{"formula": "SrAg2Te2", "sg": "P-3m1", "xc": "HSE", "calculated band gap [eV]": 1.7}